Simulation summary

## ordered CoSi0.75Ge0.25 [R3]
r2SCAN meta-GGA results
formation energy referenced to the P213 phases of CoSi and CoGe: 20.84 meV/atom

## ordered CoSi0.25Ge0.75 [R3]
r2SCAN0 results
remark: doubtful: it includes the strain energy of another functional's geometry
formation energy referenced to the P213 phases of CoSi and CoGe: 17.53 meV/atom